Simulation summary

We ran DFT-r2SCAN on Ta2NbMo in P4/mmm and found that its interband contribution to ε2 at 3 eV is 20 and its interband contribution to ε2 at 5 eV is 20.